DFT results

| Compound | System | Theory | Remark | CTL (+1/0) relative to the o-Hf0.5Zr0.5O2 VBM [eV] | (+1/0) CTL below the CBM of orthorhombic Hf0.5Zr0.5O2 [eV] | +1/0 CTL referenced to the VBM of amorphous SiO2 [eV] | (+1/0) charge transition level below the CBM of amorphous SiO2 [eV] | CTL (0/-1) relative to the o-Hf0.5Zr0.5O2 VBM [eV] | (0/-1) CTL below the CBM of orthorhombic Hf0.5Zr0.5O2 [eV] |
|---|---|---|---|---|---|---|---|---|---|
| interstitial-type H defect near the interface of an orthorhombic Hf0.5Zr0.5O2(100) layer on non-crystalline SiO2 | 2.3 Å from interface 1 on the orthorhombic Hf0.5Zr0.5O2 side, q = +1: bonded to 1 O, q = -1: bonded to 1 Si | hybrid DFT (HSE06) | one site in one model; a metastable level; the H stays a proton, with its electrons on the stack's own atoms; its depth differs with its charge; this method missed its lab check | 5.23 | 0.33 | 5.83 | 1.64 | 1.75 | 3.82 |